Compound & System & Theory & Remark & Infrared intensity per cell for polarization perpendicular to the surface [km/mol] \\
\hline
(101) surface of α-cristobalite SiO2 with 4.9 Q³ silanols/nm² & band of the O-H stretch of OH bonded to Hf (the highest in wavenumber of 3 such; one mode per cell) at the reacting site before the step Hf-O-H* + TiCl4 → Hf-O-TiCl3* + HCl (earlier: HfCl4 binds at O-H and loses Cl as HCl, then H2O replaces the grafted group's Cl with OH, releasing HCl (three times)), computational cell 1.6 nm² in area & DFT-PBEsol & not checked against measurements & 110 \\